DFT results

| compound | symmetry | case | method | remark | result |
|---|---|---|---|---|---|
| AlAcO3(211) | Pm-3m, No. 221 | - | HSE06, as a correction to r2SCAN+rVV10 | about 1.2 eV less on a face of like energy | ionisation energy calculated with HSE06 7.10 eV; HSE06 electron affinity 1.52 eV |
| ZrSnO3 | Amm2 | - | r2SCAN+rVV10 | - | computed energy gap 2.33 eV |
| Mg2HfSnS6O24 | R3, No. 146 | - | r2SCAN | - | mean atomic volume 13.8 A^3/atom |
| CePd5As | R-3 | (11-20) surface | r2SCAN | - | work function φ 4.19 eV |
| TmCu2Ge2 | I4/mmm | (103) surface | BEEF-vdW, on RPBE's structures | - | E_ads of OH (BEEF-vdW) -0.74 eV; energy of adsorption Ead of chlorine at the BEEF-vdW level -1.37 eV; difference in adsorption energies (Cl minus OH) at the BEEF-vdW level -0.63 eV |
| Dion–Jacobson Nb3Ba2CsO10 | - | - | r2SCAN, with faces that a learned potential relaxed and DFT didn't | - | formation energy of a 5 nm nanoparticle from MLIP-relaxed slabs (no DFT relaxation) -2.961 eV per atom |
| Ca2SbH(001) | P4/nmm, No. 129 | against: InP | HSE06, as a correction to r2SCAN+rVV10 | - | ionisation energy calculated with HSE06 3.31 eV; HSE06 electron affinity 2.31 eV |
| Hg3Cu2S4 | P21/c, No. 14 | - | the study of doping limits (r2SCAN+rVV10, against HSE06's band edges) | - | p-type doping limit above the VBM 0.23 eV; upper limit of the Fermi level under n-type doping, measured down from the CBM 0.41 eV; lower of the n-type and p-type doping limits 0.23 eV |
| Mg2VO3 | Immm | - | r2SCAN+U | - | formation energy from the elements -2.74 eV per atom |
| Al16Zr8C19F | R3m, No. 160 | spin-restricted | r2SCAN | - | formation energy from the elements -0.60 eV per atom |
| Al4P6S18 | C2, No. 5 | - | HSE06+D3 | - | mean atomic volume 19.5 A^3/atom |
| Al8Mn2Li | Cm, No. 8 | - | r2SCAN | - | shear modulus 57 GPa; Young's modulus (Y) 140 GPa |
| In2Ba4Te2Se5 | Pnma, No. 62 | - | HSE06 | - | computed energy gap 2.39 eV |
| Al2Ni3Ti | P-3m1, No. 164 | - | PBEsol | - | shear modulus 74 GPa; Young's modulus (Y) 195 GPa |
| Bi3Rh2Ca3 | Cmcm, No. 63 | - | r2SCAN | - | bulk modulus 62 GPa |
| Ti3C2 MXene | P63/mmc | (0001) surface | r2SCAN | - | work function φ 4.71 eV |
| WRu5Ca24O36 | P-1, No. 2 | - | r2SCAN | - | formation energy from the elements -2.73 eV per atom |
| ScGe | Cmcm, No. 63 | - | r2SCAN | - | r2SCAN resistivity of a square wire of width 8 nm at 300 K 16.9 μΩ·cm |
| Ti3CrCo2 | P-3m1 | - | r2SCAN+rVV10 | the magnetic order is undecided | net magnetic moment μ 0.25 Bohr magnetons per atom |
| CaB4(100) | P4/mbm, No. 127 | - | r2SCAN | - | work function φ 3.60 eV |
| V4Ag3O12 | P2/c, No. 13 | - | r2SCAN | the magnetic order is undecided | maximum atomic magnetic moment μ_max 0.45 μB; magnetisation μ0M 0.04 T; min(E_non-FM) − EFM -1 meV per magnetic atom |
| Zr2Nb2Pt | I4/mmm | (001) surface | r2SCAN+rVV10 | - | surface energy γ 2.11 J m⁻² |
| Ga2CaH2 | P-3m1, No. 164 | - | r2SCAN | - | mean atomic volume 14.3 A^3/atom |
| MnMo2B2(201) | P4/mbm, No. 127 | - | r2SCAN | - | work function φ 4.62 eV |
| Cu5Pd5La2(012) | Pmmm, No. 47 | - | r2SCAN | - | surface energy γ 1.49 J m⁻² |
| ReAl8Cd15Ag8O32 | P1, No. 1 | - | r2SCAN | - | calculated density 6.33 g/cm³; signed distance to the hull of all other phases (positive above) 186 meV atom⁻¹; atomization energy per atom 4.18 eV per atom |
| scheelite HfGeO4 | - | - | r2SCAN | - | calculated density 8.44 g/cm³; signed distance to the hull of all other phases (positive above) -18 meV atom⁻¹; atomization energy per atom 6.43 eV per atom |
| GdBiSe3 | Pnma | - | r2SCAN | the magnetic order is undecided | maximum atomic magnetic moment μ_max 7.01 μB; magnetisation μ0M 0.00 T; min(E_non-FM) − EFM -1 meV per magnetic atom |
| TlBiSe2 | R-3m | - | r2SCANh | - | formation energy from the elements -0.51 eV per atom |
| Zn2TiO4 | Imma | interstitial H | r2SCAN, against HSE06's band edges | - | defect donor level below the conduction band edge 0.37 eV; depth of the defect's deepest level from the nearer band edge 0.37 eV; defect formation energy of interstitial hydrogen in the +1 charge state for EF at the top of the valence band -1.18 eV |
| Al2Cr3B4 | Immm, No. 71 | - | r2SCAN | - | bulk modulus 211 GPa |
| AlLiTeSe | Pna21, No. 33 | - | HSE06+D3 | - | net magnetic moment μ 0.00 Bohr magnetons per atom |